Simulation summary

Neutral Mg_i in Ca3Mg7Ag4 in C2/m (42-atom cell) was studied in r2SCAN, where its density of states N(E) averaged over approximately EF ± 0.4 eV equals 0.493 states/eV per atom.